Simulation summary

We ran rev-vdW-DF2 on HCOOH on an otherwise clean W(110) surface (coverage 0.88 per nm², intact) and found that its shortest bond from adsorbate C to surface W is 2.20 Å.